{"compound": "Sc2MgNb", "space_group": "Cmmm", "method": "r²SCAN", "dNN(Sc–Nb) [Å]": 2.98, "Mg–Mg nearest-neighbor distance [Å]": 3.03}
{"compound": "K2SnSe3", "space_group": "P-1", "method": "r2SCAN+rVV10", "∂Eg/∂p [meV/GPa]": 0.1, "computed volume deformation potential of the band gap aV [eV]": 0.00, "computed derivative of the smallest direct gap with respect to ln V [eV]": 0.00, "hydrostatic bulk modulus [GPa]": 16.6}
{"compound": "β-Co2As2O7", "method": "r2SCAN+U", "mean combined spin moment of each Co atom and the polarization it induces [Bohr magnetons]": 3}
{"compound": "Ba3Sb2F", "space_group": "Cmcm", "method": "r2SCAN+rVV10", "Ba 5p electron count per atom (filled states)": 6.0, "occupied Ba 5p band center relative to the Fermi level [eV]": -13.54, "Sb 5s electron count per atom (filled states)": 1.8, "occupied Sb 5s band center relative to the Fermi level [eV]": -8.02, "Sb 5p electron count per atom (filled states)": 4.6, "occupied Sb 5p band center relative to the Fermi level [eV]": -1.15}
{"compound": "PtGe13Si17P", "space_group": "P1", "method": "r²SCAN", "N(EF) with SOC [per eV per atom]": 0.15}
{"compound": "NbIr6Zn5", "space_group": "Cmmm", "method": "r²SCAN", "dNN(Ir–Zn) [Å]": 2.59, "dNN(Nb–Ir) [Å]": 2.65}
{"compound": "InTi4Te8", "space_group": "R3m", "method": "r2SCAN+rVV10", "E_form [eV/atom]": -0.77}
{"compound": "LaAg6Al2", "space_group": "P4/mmm", "method": "r²SCAN", "La 5d partial density of states at the Fermi level per eV per La atom": 0.93, "La 4f partial density of states at the Fermi level per eV per La atom": 0.078, "Ag 4d partial density of states at the Fermi level per eV per Ag atom": 0.048, "Al 3p partial density of states at the Fermi level per eV per Al atom": 0.55}